DFT results

crystal; symmetry; system; functional; result
NbV2P; #86; -; r2SCAN; "shear elastic modulus 89 GPa; elastic modulus 234 GPa"
Cu3SiTe4; I-42m; (101) surface; r²SCAN+rVV10; work function φ 5.08 eV
Ca2CeO4(010) slab; #55; -; r2SCAN; surface energy γ 0.92 J/m^2
alpha-zirconium monosilicide; #62; -; r2SCAN; B0 149 GPa
HfS2; P-3m1; carriers: holes; PBEsol, with HSE06's band energies; "hole mobility μh along the tetragonal, trigonal or hexagonal c axis 12 cm² V⁻¹ s⁻¹; μ(m*_DOS/m0)^(3/2) for holes 34 cm² V⁻¹ s⁻¹; momentum relaxation time τm for holes 10 fs; absolute value of the Seebeck coefficient S at p = 10¹⁸ cm⁻³ (p-type, same model) 480 μV K⁻¹; m*_DOS,h (HSE06 bands) 1.10 m0"
Ba2ZnS3; #62; -; Boltzmann equation in r²SCAN; "off-diagonal share of the lattice thermal conductivity at room temperature from r2SCAN Boltzmann transport 9.00 %; highest-to-lowest directional ratio of lattice thermal conductivity κl at room temperature obtained by solving the BTE with r2SCAN force constants 1.38; κ_lat along the lowest-conductivity axis (T = 300 K, BTE, r²SCAN) 1.55 W/m-K; average phonon broadening relative to mode frequency at room temperature from the BTE with the r2SCAN functional 2.50 %; orientationally averaged κ_lat at room temperature from r2SCAN 1.9 W/m-K"
ordered Hg0.5Zn0.5Te0.5S0.5; #160; -; Boltzmann equation in r²SCAN; "off-diagonal share of the lattice thermal conductivity at room temperature from r2SCAN Boltzmann transport 2.89 %; average phonon broadening relative to mode frequency at room temperature from the BTE with the r2SCAN functional 4.15 %"
BaCaFeN2; #12; -; r2SCAN; net magnetization 0.00 μB/atom
Ni2MnGa; #139; -; r2SCAN; cell volume per atom 12.0 Å^3/atom
Sc3SbTe2; C2/c; -; r²SCAN with the coupling to phonons; r2SCAN Sommerfeld coefficient 11.33 mJ/(mol K²)
BaSb2O(BO3)2; #62; -; r2SCAN; ΔHf -2.25 eV per atom
lithium zinc germanate; #7; temperature: 300, mass of: Li, mass: 108.0; Boltzmann equation in r²SCAN, with Li's mass set to 108; "relative coherence contribution to the lattice thermal conductivity at room temperature (BTE, r2SCAN, one element's mass changed) 2.55 %; 4-phonon to total scattering rate ratio τ_4ph⁻¹/τ_tot⁻¹ for heat-carrying modes with one element's mass rescaled (phonon BTE, r2SCAN, 300 K) 6.0 %; Λ50 at room temperature (phonon BTE, r2SCAN, mass of one element changed) 100.5 nm; κL along a at room temperature (BTE, r2SCAN, one element's mass modified) 9.65 W/m-K; b-direction κph at room temperature from the Peierls–Boltzmann equation at the r²SCAN level, with one element assigned a different atomic mass 8.49 W/m-K; lattice thermal conductivity along the c axis at room temperature (BTE, r2SCAN, one element's mass modified) 9.02 W/m-K"
CsSH; I4/m; -; r²SCAN+rVV10; cell volume per atom 25.2 Å^3/atom
InSbSe; #6; -; a photodiode's simulation (drift-diffusion, with HSE06's gap and carriers and r²SCAN+rVV10's spectrum); "bandwidth-efficiency product 0.00 GHz; photodiode quantum efficiency (QE) at 980 nm 0.00 %"
Nd2SBr2; R-3m; -; rev-vdW-DF2; "density ρ 5.59 g/cm^3; energy relative to competing phases -41 meV/atom; Fermi-level density of states 0.33 per eV per atom"
Ta3Cr8Al; #156; -; r2SCAN; "density ρ 10.18 g/cm^3; energy relative to competing phases 148 meV/atom; cohesive energy Ec 4.54 eV per atom; Fermi-level density of states 0.51 per eV per atom"